Crystal; Symmetry; System; Method; Electron affinity [eV]
KAuO2; Pmmm; (001) surface, ending in half a plane of K over O, from the bulk band edges; HSE06; -0.08
Fe2CrSi; Fm-3m; (100) surface, ending in CrSi over 2 Fe, from the bulk band edges; r2SCAN; 3.41